First-principles data

- Rh2Si-terminated MnP-type RhSi(101) / 7.7 O atoms per nm² / Rh2Si-terminated MnP-type RhSi(101) junction, bottom-up stacking order, aligned close-packed rows, the two electrodes twinned with respect to each other: r²SCAN + Landauer transport (remark: this method missed its lab check on sharp joins of pure metals; an idealized interface; may not be converged; sensitive to the cell, as the crystal has few channels; a lower structure may exist) resistance-area product 13.8 fΩ m², average reflection probability R 71.4 %, Landauer conductance per unit area 0.05192 ×10¹⁵ S/m²
- gas-phase ion-pair formation e⁻ + SiH2(thf) → SiH(thf)⁺ + H⁻ + e⁻, thf: tetrahydrofuran: B2GP-PLYP-D3(BJ)//ωB97X-D3(BJ) (remark: not checked against measurements) 0 K thermochemical limit for the reaction 8.28 eV
- InGaZnO4 (indium gallium zinc oxide) (space group P2/m), oxygen self-interstitial complexed with a magnesium atom occupying a zinc lattice site (O_i–Mg_Zn), net charge -2, row-wise ordering of Ga and Zn atoms: DFT-r2SCAN Bader effective charge of an individual Ga atom at a distance of 3.6 Å from the defect center 1.91 e
- (10-14) facet of MgCl2, reaction Mg* + 2 Cl* + NMe3(g) → Mg vacancy + MgCl2(NMe3)(g) at a top Mg atom (originally bonded to 5 Cl), 1.56 nm² supercell: r²SCAN+rVV10 (remark: not checked against measurements) overall reaction energy per atom removed 1.97 eV
- amorphous In-Ga-Zn-O (In:Ga:Zn = 3:1:2), O atom (neighbours Zn at 1.91 Å (which has 4 O), In at 2.03 Å (4 O), In at 2.12 Å (5 O)), defect-free, melt-quenched sample 3, broadened by 1 eV, energy scale aligned to the experimental peak of ZnO: r²SCAN with a full core hole (remark: such values missed their lab check; a learned potential made the glass) onset energy of the oxygen K-edge NEXAFS spectrum at the 0.25 Mb level 531.51 eV, centre of gravity of the oxygen K-edge X-ray absorption spectrum over 528–548 eV 538.39 eV, O K-edge XANES peak energy (peak 1 of 2) 533.6 eV, O K-edge NEXAFS peak energy (2nd peak out of 2) 535.8 eV
- gas-phase reaction [TaBr5]2 → 2 TaBr5: a collision-limit estimate on ωB97M-V//PBE0-D3(BJ) (remark: not checked against measurements) upper bound on log10(k∞/s⁻¹) at 200 °C 12.9
- aqueous-phase Y–O bond breaking by the OH⁻ anion in yttrium silicate modeled by the Y(OH)2(H2O)-OSi(OH)3 cluster, hydrolysis reaction, 3 additional explicit waters, etchant concentration 1 mol/L: r²SCAN-D4/SMD//B3LYP-D4 (remark: this method missed its lab check; includes the metal's uptake of water; the metal may hold too few waters; forms with a further bridge, which can be much lower, were left out) reactant-complex free energy at 25 °C, referenced to the free reactants -60.5 kJ mol⁻¹, ΔGTS relative to the free reactants for Y–O bond scission at 25 °C -32.9 kJ mol⁻¹, relative free energy of the product complex (PC) at 25 °C, with the sum of the isolated reactants set to zero -35.1 kJ mol⁻¹
- dissociative ionization of gaseous SnCl(NH2)2 into Sn(NH2)2 + Cl⁺ + 2 e⁻ by electron impact: PBE0-D3(BJ)//ωB97X-D3(BJ) (remark: not checked against measurements) 0 K thermochemical limit for the reaction 15.15 eV
- Ag3 Al2 La1 (space group P6/mmm), r2SCAN-optimized geometry: DFT-PBEsol ballistic conductance per unit area across the (0001) plane 0.562 ×10¹⁵ S/m², ballistic conductance per unit area across the (10-10) plane 0.447 ×10¹⁵ S/m², ballistic conductance per unit area across the (11-20) plane 0.459 ×10¹⁵ S/m², ballistic conductance per unit area across the (10-11) plane 0.569 ×10¹⁵ S/m²
- W (110), bare, reaction SiMe2Cl2 → SiC2H6* + Cl* + Cl* (in which further bonds part too; SiMe2Cl2 = dichlorodimethylsilane), in-plane cell area 1.13 nm², pressure of the gas 10 Pa: transition-state theory on r²SCAN+rVV10 (remark: this method missed its lab check on sticking probabilities; other bonds change too) base-10 logarithm of the per-site net rate in s⁻¹ at 150 °C, assuming no competing reactions 4.1, base-10 logarithm of the per-site net rate in s⁻¹ at 250 °C, assuming no competing reactions 3.5, base-10 logarithm of the per-site net rate in s⁻¹ at 350 °C, assuming no competing reactions 3.0, base-10 logarithm of the per-site net rate in s⁻¹ at 450 °C, assuming no competing reactions 2.6
- amorphous SiO_x network with stoichiometry x = 1.5 (represented by Si44O66), reaction Si-Si + NH3 → Si-NH2 + H-Si of one molecule with one Si-Si bond, at one 2.42 Å Si–Si bond selected for a low-lying TS, attacked centre linked to 2 O and 2 Si, leaving centre to 2 O and 2 Si with its back bonds at 101°, 105° and 125° to that bond: transition-state theory on r²SCAN+rVV10 (remark: not checked against measurements; the glass is a bond-switching model; other bonds change too; may be several orders of magnitude too high; includes the molecule's move from another atom, where it may react more easily; the search may have missed a lower form; no tunnelling or back reaction) log10(k/s⁻¹) at 25 °C, with the molecule already next to the bond -20.6
- Pt2Si (space group I4/mmm), (213) surface, outer planes as cut: Pt/Si/Pt/Pt at depths of 0.0/0.3/0.7/1.3 Å, axes: 4.0 × 4.0 × 6.0 Å: rev-vdW-DF2 (remark: not checked against measurements) work function 5.34 eV; vs expt.: Pt2Si (I4/mmm): work function = 5.6 eV (approximate mid-value of reported values)
- Ge (germanium) (space group Fd-3m), B_Ge at the (111) CTB, q = 0, incl. its charge carrier as under heavy doping, this site minus the bulk site: PBEsol on rescaled r²SCAN geometries (VASP) (remark: not checked against measurements) segregation energy in a hexagonally stacked layer 1.2 Å from the fault centre 0.057 eV, site energy at 2.1 Å from the fault center (cubic stacking) 0.010 eV, site energy at 4.5 Å from the fault center (cubic stacking) -0.001 eV
- pair of neutral Be and Ni atoms in vacuum, lowest-energy state found, ratio of the interatomic potential to the unscreened nuclear repulsion: scalar-relativistic r²SCAN (remark: not checked against measurements) screening function χ at an internuclear separation of 1.4 Å 0.000187, screening function χ at an internuclear separation of 1.5 Å -0.000650, screening function χ at an internuclear separation of 1.6 Å -0.00120
- Si0.5Ge0.5(100)-2×1 with 1 ML of H (one on every dimer atom), N atom (in C6H18N3Sn; bonded to 2 C and Sn; one of 3 alike) of reacted Sn(NMe2)4 (split into C6H18N3Sn (on Ge) and C2H6N (on Si)), coverage = 0.82/nm2: r²SCAN on r²SCAN+rVV10 geometries (remark: one random arrangement of the alloy; other products may be lower) initial-state Bader charge of N (no core hole) -1.23 e, q_Bader(N) with the core hole (hole charge included) -1.17 e, adsorbate's uptake of Bader electrons in response to core ionisation (overstates the charge transfer) 0.33, initial-state N 1s CLS range over like atoms (max − min) 0.35 eV
- Ti at the symmetric (11-21)[1-100] tilt GB in Ru (hcp), substitutional solute on the Ru site, 2.39 atoms nm⁻²: LAK + Landauer transport (remark: the same calculation in r2SCAN missed its lab check on pure metals' clean boundaries; may not be converged) excess specific resistance relative to the clean boundary 0.118 fΩ m², resistance-area product 0.515 fΩ m², average reflection probability R 44.7 %, Landauer conductance per unit area 0.8680 ×10¹⁵ S/m²
- the 180° domain wall on (21-30) in wurtzite Ga0.630Sc0.370N, an IDB* with a kink every 2½ cells, whose step moves those kinks, one random arrangement of 216 sites: r²SCAN+rVV10 single-domain lattice constant a 3.313 angstrom, lattice parameter c of a single domain 5.192 angstrom
- Si(111), with one H on each top Si atom, etch step (*Si)GeF3 + HCl(g) → *SiH + GeClF3(g) (HCl breaking the last Ge-Si back bond), 1.15 nm² cell: transition-state theory on RPBE//r²SCAN+rVV10 (remark: r2SCAN+rVV10 missed its lab check on barriers; a lower path may exist) decadic logarithm of the barrier-crossing frequency per vacant site in s⁻¹ from the gas at 1 Torr and 25 °C -34.3, decadic logarithm of the barrier-crossing frequency per vacant site in s⁻¹ from the gas at 1 Torr and 250 °C -18.5, decadic logarithm of the barrier-crossing frequency per vacant site in s⁻¹ from the gas at 1 Torr and 600 °C -9.9
- non-crystalline Si3N4 functionalized with NH2 at 4.3 groups/nm² and NH at 4.3 groups/nm², surface N atom (bonded to N and 2 Si; 3.0 Å below the adsorbate-free surface's top heavy atom) beside reacted F2 (split into 2 × F (on Si)), coverage = 0.86/nm2: PBEsol ΔSCF on r²SCAN+rVV10 geometries (remark: its lab check passed, but had no case like this; one small patch, and a learned potential made the glass; the surface is metastable, as it has a lower form; other products may be lower) N 1s BE (vs. E_vac of the adsorbate-free surface, one-point calibration to experiment) 402.11 eV, N 1s CLS relative to the substrate component 0.94 eV
- TS3 of the aqueous Si(NH2)2F-NHSiH3 + NH2O⁻ reaction (Si–N cleavage, cluster model of SiN_x), 3 further explicit waters, etchant at 1 mol/L, associative path; at this point: Si-O forms: B3LYP-D4/C-PCM Si–N(leaving group) distance 1.759 angstrom, imaginary frequency (absolute value) 99 cm⁻¹, length of the forming Si–O bond 2.613 angstrom, angle between the forming bond and the leaving-group bond 175 °
- amorphous hydrogenated silicon-rich nitride (SiN:H) with 13 atomic percent hydrogen (simulation cell Si52N56H16), reaction Si-H + HF → Si-F + H2 of one molecule with one Si-H bond, at one 1.49 Å bond picked for a low transition state, with the attacked Si bonded to 1 H, 2 N and 1 Si, and the leaving H to 1 Si, before the molecule comes: r²SCAN+rVV10 (remark: the glass is a bond-switching model) net Bader charge of the silicon atom under attack 2.19 e, partial charge (Bader) on the leaving H -0.65 e
- a single Mo adatom on Cu(100) with Ag in a quarter of its top layer: transition-state theory on PBEsol with r²SCAN+rVV10's prefactor (remark: not checked against measurements; the adatom is metastable, as it's lower once it enters or rearranges the surface; the added element's arrangement is assumed; the prefactor is assumed, and may be tenfold off) exchange rate per path with a surface atom at 25 °C 120000 s⁻¹, exchange rate per path with a surface atom at 100 °C 3.8e+06 s⁻¹, exchange rate per path with a surface atom at 250 °C 1.9e+08 s⁻¹, exchange rate per path with a surface atom at 400 °C 1.7e+09 s⁻¹
- the reaction CHCHC* + O* → CCHC* + OH* on Rh(111): rev-vdW-DF2 (remark: this method missed its lab check) activation barrier with respect to the separately adsorbed reactants 1.54 eV
- the gas-phase dissociative ionization e⁻ + HCOF → HCO⁺ + F + 2 e⁻: ωB97M-V//ωB97X-D3(BJ) (remark: not checked against measurements) 0 K thermochemical limit for the reaction 13.35 eV
- Ga3 Hf2 (space group Fdd2), r2SCAN-relaxed structure, c < a < b: r²SCAN + Boltzmann transport with a constant mean free path (remark: this method missed its lab check) ordinary RH (B ∥ a, B → 0, 295 K) 3.23 ×10⁻¹⁰ m³/C, ordinary RH at 295 K (H ∥ b, low-field limit, negative if electron-like) 0.882 ×10⁻¹⁰ m³/C, ordinary Hall resistivity per unit field ρH/B at 295 K for weak B along c (negative for electron-like conduction) 8.73 ×10⁻¹⁰ m³/C, ordinary Hall coefficient R0 in the weak-field limit at 295 K, averaged over directions (negative for electron-like carriers) 4.28 ×10⁻¹⁰ m³/C
- scandium-doped wurtzite AlN (25% of cation sites) with dopants only in alternate basal planes, fully relaxed Al36Sc12N48 supercell: DFT-r2SCAN ε11^S (static, ⊥ c) 9.21, clamped static relative permittivity along the c axis 10.99
- amorphous organosilicate dielectric (SiCOH) averaging 0.67 methyl groups per silicon atom (simulated as Si27C18O45H54), reaction Si-CH3 + HF → Si-F + CH4 of one molecule with one Si-CH3 bond, 1.83 Å bond selected for a low-energy activated complex, first shell of 3 O and 1 C for the attacked Si, 3 H and 1 Si for the leaving C, Si–C–neighbor angles 109°, 110°, 113°: PBE0-D3(BJ) on r²SCAN+rVV10 geometries (remark: the same calculation in r2SCAN+rVV10 missed its lab check on reaction energies; the glass is a bond-switching model) energy change on reaction (starting from the free gas and the empty glass, by-product lost to the gas phase, negative if energetically favoured) -1.42 eV
- a-TiO2 with a surface OH coverage of 4.1 per nm², reaction O-H* + MoO2Cl2 → O-MoO2Cl* + HCl at a full inhibitor layer of butylphosphonic acid (bound by BuPO3H2 + OH* → PC4H10O3* + H2O; 3.4 per nm²), less one molecule per cell,, surface cell area 1.46 nm²: r²SCAN+rVV10 (remark: not checked against measurements; one patch of a glass that a learned potential made; the reference layer relaxed to a lower form; the separated products may be too high) reaction energy between isolated reactants and isolated products 1.08 eV
- pair of neutral V and Ta atoms in vacuum, lowest state found, E(AB) − E(A) − E(B): scalar-relativistic ωB97M-V (remark: not checked against measurements; lacks spin-orbit coupling, which matters here) interatomic potential at 1 Å 121.9 eV, interatomic potential at 1.1 Å 71.86 eV, interatomic potential at 1.2 Å 41.78 eV, interatomic potential at 1.3 Å 23.50 eV, interatomic potential at 1.4 Å 12.62 eV, interatomic potential at 1.5 Å 6.103 eV
- Ta(110) with 3.3 Cl per nm² on its terrace, etch step *TaCl3 + *Cl → TaCl4(g) (the Ta is an adatom, and takes Cl from the terrace), 1.23 nm² cell: r²SCAN+rVV10 (remark: the open-shell product is less sure) ΔZPE of reaction with the products at infinite separation -0.03 eV
- aqueous oxidation of the Si-Si bond of SiH3-SiH3 (a cluster model of silicon) by H2O2 with HCl, microsolvated by 3 additional waters, 1 M etchant with its components preassociated, oxidation in a single step: ωB97M-V/SMD//B3LYP-D4 (remark: this method missed its lab check) electronic part (gas phase) of the Gibbs activation barrier at 25 °C 75.2 kJ mol⁻¹, solvation part of ΔG_act (continuum model, T = 25 °C) 21.6 kJ mol⁻¹, ZPE part of the Gibbs barrier (25 °C) -2.3 kJ mol⁻¹, thermal enthalpy contribution to the Gibbs free energy of activation at 25 °C 0.7 kJ mol⁻¹, entropic contribution (−TΔS‡) to the Gibbs free energy of activation at 25 °C 46.1 kJ mol⁻¹
- dissociation of an isolated CHFBrI molecule into CHFBr and I⁻ upon capture of a free electron: PBE0-D3(BJ)//ωB97X-D3(BJ) (remark: not checked against measurements) 0 K thermochemical limit for the reaction -0.92 eV